HSE06 hybrid DFT predicts that Ca2P2S6 (space group R-3) has a theoretical 1L band gap of 3.95 eV.